r2SCAN+U predicts that rhombohedral Zn2FeCr3O8 in R-3m has a magnetization M of 0.00 Bohr magnetons per atom.